With GGA-PBEsol, we obtain for cadmium mercury zinc telluride (CdHgZnTe3) (Imm2, No. 44) ((001) biaxial strain, ε = +1.5%) an atomic volume of 32.3 Å³/atom.
Calculations on zinc cadmium bismuth selenide (ZnCdBi4Se8) (C2, No. 5) with GGA-PBEsol yield a mass per unit volume of 7.033 g/cc, a mean NN distance of 2.670 Å, a lattice parameter along the a axis of 8.242 Å, a b-axis lattice constant of 13.66 Å, a cell length c of 7.949 Å and a conventional unit cell angle β of 119.8 degrees.
Calculations on ordered Sn0.25Si0.75O2 (P3m1, No. 156) with GGA-PBE yield a calculated lowest direct bandgap of 3.256 eV.
With GFN1-xTB (tight binding), we obtain for ordered ZrS1.5Se0.5 (P3m1, No. 156) (at the lattice parameters of Mo2S3Se) (remark: doubtful: it relaxed to a cell whose proportions differ from the given one's by over 8%) a calculated electronic band gap of 0.38 eV.